Calculated properties

Q: What does DFT-r2SCAN give for intermetallic Zr₂Mo₃Ir [No. 194]?
A: The ρλ along the worst axis is 12.6 ×10⁻¹⁶ Ω m².

Q: What does DFT-r2SCAN give for intermetallic CaNi₂In₃ [No. 63]?
A: The ρλ along the worst axis is 27.6 ×10⁻¹⁶ Ω m².

Task: estimate the DFT-r2SCAN result for intermetallic Zr₄InBi₂ [No. 122].
Answer: ρλ along the worst axis 26.6 ×10⁻¹⁶ Ω m²

Q: What does DFT-r2SCAN give for intermetallic BaMg₁₀Al₂ [No. 69]?
A: The ρλ along the worst axis is 25.8 ×10⁻¹⁶ Ω m².

Q: What does r2SCAN+rVV10 give for Ba4TeAt4 [C2/m]?
A: The ρλ along the worst axis is 104 ×10⁻¹⁶ Ω m².

Q: What does DFT-r2SCAN give for the sodium chromium protactinium sulfide Na₂Cr₂PaS₆ [No. 12]?
A: The ρλ along the worst axis is 829 ×10⁻¹⁶ Ω m² and the degree of spin polarization of the current is 100 %.

Task: estimate the DFT-r2SCAN result for CaPt3B [P-6m2].
Answer: ρλ along the worst axis 26.8 ×10⁻¹⁶ Ω m²

Q: What does DFT-r2SCAN give for ThCr2Si2-type YIr₂Si₂?
A: The ρλ along the worst axis is 20.9 ×10⁻¹⁶ Ω m².